Calculated properties

Neutral $\mathrm{v_{Ru}}$ in SrRuO$_{3}$ [Cmcm] (30-atom host supercell, chemical potentials taken from the elemental phases) was studied in MACE-MPA-0 (machine-learned potential), where its defect formation enthalpy ΔH$_{f}$ equals 1.80 eV.
Within optB88-vdW, a neutral B interstitial in BaB2S4 [Cc] (28-atom cell, from the pure elements) (remark: doubtful: it includes the strain energy of another functional's geometry) is found to have a defect formation enthalpy ΔH$_{f}$ of 2.83 eV.
Within r²SCAN+SOC, neutral $\mathrm{Na_{i}}$ in NaSn$_{2}$ [C2/m] (Na-rich limit, 24-atom supercell) (remark: doubtful: it includes the strain energy of another functional's geometry) is found to have a defect formation enthalpy ΔH$_{f}$ of 0.71 eV.
Neutral $\mathrm{v_{Bi}}$ in Na$_{3}$BiSe$_{4}$ [I$\bar{4}$3m] (32-atom host supercell, chemical potentials taken from the elemental phases) was studied in PBEsol, where its defect formation enthalpy ΔH$_{f}$ equals 0.43 eV.